Calculated properties

- GaYO3 [C2/m, #12]: GGA-PBEsol volume 12.4 Å³ per atom
- Ca2H2ClBr [P4mm, #99]: PET-MAD-S 1.6+D3(BJ) (machine-learned potential) energy of formation -1.72 eV per atom
- TaBiBa2O6 [Pmm2, #25]: r²SCAN volume 17.7 Å³ per atom
- Al2ScB3N6 [Amm2, #38], in the unit cell of GaAl2B3N6: PBE+D3(BJ) mean electron mass 0.47 electron masses
- YSi [Pm-3m, #221]: GGA-PBE density 4.397 g/cm³, mean distance to the nearest neighbour 3.062 Å, lattice constant a 3.535 Å, shortest distance from Y to another atom 3.062 Å [lab value: YSi (Cmcm): density = 4.53 g/cm³ (X-ray)]
- ordered In0.5Ga0.5Se0.5Te0.5 [Ima2, #46]: GGA-PBEsol longest distance from Ga to its first shell of neighbours 2.652 Å
- TaNb7N8 [Fmm2], -3% uniaxial strain along [001]: PET-MAD-S 1.6 (machine-learned potential) volume 10.7 Å³ per atom
- Ni5Ru3Ge2Si2 [P3m1, #156], (0001)-plane biaxial strain: +0.8%: GGA-PBEsol strain normal to the (0001) plane -0.716 %